Simulation summary

1. Nb4AlC3 [P6_3/mmc]: HSE06+SOC undoped conductivity over relaxation time (a, 300 K) 270 ×10¹⁸ per Ω m s, undoped conductivity over relaxation time (a, 600 K) 270 ×10¹⁸ per Ω m s, undoped conductivity over relaxation time (a, 900 K) 270 ×10¹⁸ per Ω m s
2. La2AgP2O [C2/m]: r2SCAN+SOC (remark: The undoped crystal's own electrons and holes change the coefficient by 10 μV/K or more up to 10¹⁹ per cm³ at 600 K and up to 10²⁰ at 900 K, and the second set's often at heavier doping and lower temperature too. Those values hang on the gap, and on giving electrons and holes the same relaxation time. r2SCAN usually makes a gap too narrow. HSE06 gives these bands a gap of 0.57 eV) undoped conductivity over relaxation time (best conducting, 300 K) 0.0050 ×10¹⁸ per Ω m s, undoped conductivity over relaxation time (best conducting, 600 K) 0.37 ×10¹⁸ per Ω m s, undoped conductivity over relaxation time (best conducting, 900 K) 2.0 ×10¹⁸ per Ω m s, undoped conductivity over relaxation time (second, 300 K) 0.0048 ×10¹⁸ per Ω m s, undoped conductivity over relaxation time (second, 600 K) 0.31 ×10¹⁸ per Ω m s, undoped conductivity over relaxation time (second, 900 K) 1.4 ×10¹⁸ per Ω m s
3. LaY2In3Te6 [C2/m]: r2SCAN+SOC (remark: The undoped crystal's own electrons and holes change the coefficient by 10 μV/K or more up to 10¹⁸ per cm³ at 300 K, up to 10¹⁹ at 600 K and up to 10¹⁹ at 900 K, and the second set's often at heavier doping and lower temperature too. Those values hang on the gap, and on giving electrons and holes the same relaxation time. r2SCAN usually makes a gap too narrow. HSE06 gives these bands a gap of 0.28 eV) undoped conductivity over relaxation time (best conducting, 300 K) 0.084 ×10¹⁸ per Ω m s, undoped conductivity over relaxation time (best conducting, 600 K) 1.1 ×10¹⁸ per Ω m s, undoped conductivity over relaxation time (best conducting, 900 K) 2.9 ×10¹⁸ per Ω m s, undoped conductivity over relaxation time (second, 300 K) 0.078 ×10¹⁸ per Ω m s, undoped conductivity over relaxation time (second, 600 K) 1.0 ×10¹⁸ per Ω m s, undoped conductivity over relaxation time (second, 900 K) 2.8 ×10¹⁸ per Ω m s
4. HgCd3S4 [P-43m]: HSE06+SOC undoped conductivity over relaxation time (900 K) 0.00025 ×10¹⁸ per Ω m s
5. ZrNiSn half-Heusler: HSE06+SOC undoped conductivity over relaxation time (300 K) 7.3e-05 ×10¹⁸ per Ω m s, undoped conductivity over relaxation time (600 K) 0.055 ×10¹⁸ per Ω m s, undoped conductivity over relaxation time (900 K) 0.63 ×10¹⁸ per Ω m s
6. BaSb3 [C2/m]: r2SCAN+SOC (remark: The undoped crystal's own electrons and holes change the coefficient by 10 μV/K or more up to 10²⁰ per cm³ at 300 K, up to 10²⁰ at 600 K and up to 10²¹ at 900 K, and the second set's often at heavier doping and lower temperature too. Those values, of which some even have their sign reversed, hang on the overlap, and on giving electrons and holes the same relaxation time. r2SCAN can close a real gap. HSE06 gives these bands no gap) undoped conductivity over relaxation time (300 K) 51 ×10¹⁸ per Ω m s, undoped conductivity over relaxation time (600 K) 53 ×10¹⁸ per Ω m s, undoped conductivity over relaxation time (900 K) 56 ×10¹⁸ per Ω m s
7. Zn4TeSe2S [I-42m]: r2SCAN+SOC undoped conductivity over relaxation time (a, 900 K) 7.2e-05 ×10¹⁸ per Ω m s, undoped conductivity over relaxation time (c, 900 K) 7.4e-05 ×10¹⁸ per Ω m s
8. Sr2Zn3O5 [Immm]: r2SCAN+SOC (remark: The undoped crystal's own electrons and holes change the coefficient by 10 μV/K or more up to 10¹⁸ per cm³ at 900 K, and the second set's often at heavier doping and lower temperature too. Those values hang on the gap, and on giving electrons and holes the same relaxation time. r2SCAN usually makes a gap too narrow. HSE06 gives these bands a gap of 2.01 eV) undoped conductivity over relaxation time (a, 600 K) 0.00042 ×10¹⁸ per Ω m s, undoped conductivity over relaxation time (a, 900 K) 0.017 ×10¹⁸ per Ω m s, undoped conductivity over relaxation time (b, 600 K) 0.00074 ×10¹⁸ per Ω m s, undoped conductivity over relaxation time (b, 900 K) 0.029 ×10¹⁸ per Ω m s, undoped conductivity over relaxation time (c, 600 K) 0.00048 ×10¹⁸ per Ω m s, undoped conductivity over relaxation time (c, 900 K) 0.019 ×10¹⁸ per Ω m s
9. InNbO3 [R-3]: r2SCAN+SOC (remark: The undoped crystal's own electrons and holes change the coefficient by 10 μV/K or more up to 10¹⁸ per cm³ at 900 K, and the second set's often at heavier doping and lower temperature too. Those values hang on the gap, and on giving electrons and holes the same relaxation time. r2SCAN usually makes a gap too narrow. HSE06 gives these bands a gap of 1.53 eV) undoped conductivity over relaxation time (600 K) 0.00034 ×10¹⁸ per Ω m s, undoped conductivity over relaxation time (900 K) 0.019 ×10¹⁸ per Ω m s
10. In2SeS [R3m]: HSE06+SOC undoped conductivity over relaxation time (300 K) 0.00026 ×10¹⁸ per Ω m s, undoped conductivity over relaxation time (600 K) 0.084 ×10¹⁸ per Ω m s, undoped conductivity over relaxation time (900 K) 0.77 ×10¹⁸ per Ω m s
11. AgPtAsS2 [Cmc2_1]: HSE06+SOC undoped conductivity over relaxation time (a, 600 K) 0.0088 ×10¹⁸ per Ω m s, undoped conductivity over relaxation time (a, 900 K) 0.16 ×10¹⁸ per Ω m s, undoped conductivity over relaxation time (b, 600 K) 0.0045 ×10¹⁸ per Ω m s, undoped conductivity over relaxation time (b, 900 K) 0.080 ×10¹⁸ per Ω m s, undoped conductivity over relaxation time (c, 600 K) 0.0053 ×10¹⁸ per Ω m s, undoped conductivity over relaxation time (c, 900 K) 0.091 ×10¹⁸ per Ω m s
12. BiCuW2O8 [P-1]: r2SCAN+SOC (remark: The undoped crystal's own electrons and holes change the coefficient by 10 μV/K or more up to 10¹⁸ per cm³ at 600 K and up to 10¹⁹ at 900 K, and the second set's often at heavier doping and lower temperature too. Those values, of which some even have their sign reversed, hang on the gap, and on giving electrons and holes the same relaxation time. r2SCAN usually makes a gap too narrow. HSE06 gives these bands a gap of 1.81 eV; The holes are so heavy that they may hop rather than move in bands, which the calculation assumes) undoped conductivity over relaxation time (600 K) 0.0018 ×10¹⁸ per Ω m s, undoped conductivity over relaxation time (900 K) 0.053 ×10¹⁸ per Ω m s
13. CsCl-type CdO: HSE06+SOC undoped conductivity over relaxation time (300 K) 8.5 ×10¹⁸ per Ω m s, undoped conductivity over relaxation time (600 K) 12 ×10¹⁸ per Ω m s, undoped conductivity over relaxation time (900 K) 15 ×10¹⁸ per Ω m s
14. Ca3VN3 [Cmcm]: HSE06+SOC undoped conductivity over relaxation time (900 K) 0.00030 ×10¹⁸ per Ω m s
15. h-WO3 [P6/mmm]: r2SCAN+SOC (remark: The undoped crystal's own electrons and holes change the coefficient by 10 μV/K or more up to 10¹⁸ per cm³ at 600 K and up to 10¹⁹ at 900 K, and the second set's often at heavier doping and lower temperature too. Those values, of which some even have their sign reversed, hang on the gap, and on giving electrons and holes the same relaxation time. r2SCAN usually makes a gap too narrow. HSE06 gives these bands a gap of 1.68 eV) undoped conductivity over relaxation time (a, 600 K) 0.0018 ×10¹⁸ per Ω m s, undoped conductivity over relaxation time (a, 900 K) 0.063 ×10¹⁸ per Ω m s, undoped conductivity over relaxation time (c, 600 K) 0.0055 ×10¹⁸ per Ω m s, undoped conductivity over relaxation time (c, 900 K) 0.19 ×10¹⁸ per Ω m s
16. Cd2SnO4 [Pbam]: r2SCAN+SOC (remark: The undoped crystal's own electrons and holes change the coefficient by 10 μV/K or more up to 10¹⁸ per cm³ at 900 K, and the second set's often at heavier doping and lower temperature too. Those values hang on the gap, and on giving electrons and holes the same relaxation time. r2SCAN usually makes a gap too narrow. HSE06 gives these bands a gap of 2.05 eV) undoped conductivity over relaxation time (a, 900 K) 0.017 ×10¹⁸ per Ω m s, undoped conductivity over relaxation time (b, 900 K) 0.017 ×10¹⁸ per Ω m s, undoped conductivity over relaxation time (c, 900 K) 0.017 ×10¹⁸ per Ω m s